Simulation summary

compound, case, method, remark, shortest Ni–Cu interatomic distance [Å], Bader-analysis charge state of the nickel solute (negative = electrons gained) [e], expansion normal to the boundary relative to the clean boundary [Å]
Ni at the Σ3(111)[1-10] symmetric tilt CTB of fcc Cu, "substituting for Cu, 3.01 solute atoms per nm²", r2SCAN meta-GGA, the solute's site lies off the boundary plane, 2.51, -0.08, -0.02